## pristine copper (110) surface, recoil ejection of Cu from the surface, kick 25° from the outward normal at a random open azimuth to the Cu atom, which has 7 Cu-Cu bonds to the surface and is outermost, 0.72 nm² cell at 0 K
r2SCAN molecular dynamics results
remark: not checked against measurements
estimated residual outward kinetic energy of Cu after escape, for a recoil energy of 6.516 eV: 0.08 eV
estimated residual outward kinetic energy of Cu after escape, for a recoil energy of 6.874 eV: 0.41 eV